Calculated properties

Calculations on an O atom (neighbours Ga at 1.83 Å (which has 3 O), Ga at 1.92 Å (5 O), Zn at 1.92 Å (4 O); 3.72 Å from the defect) at an O vacancy holding one H (charge 0; as H on metal; the missing O was bonded to 1 Ga and 2 Zn; nearest metals Zn at 1.9 Å, Ga at 1.9 Å, Zn at 2.2 Å, Ga at 2.8 Å and Zn at 2.9 Å) in amorphous InGaZnO₄ (a-InGaZnO₄) with HSE06 on r²SCAN geometries (remark: a learned potential made the glass; the structure isn't a minimum in HSE06; this form is never the stable one in HSE06) yield an integrated s spin density within the atom's PAW sphere of 0.004 electrons and an atomic p spin population (PAW sphere) of 0.071 electrons.